DFT results

| formula | symmetry | functional | calculated band gap [eV] |
|---|---|---|---|
| ordered Ga₀.₇₅Al₀.₂₅P | P4̄3m | r2SCAN+rVV10 | 1.82 |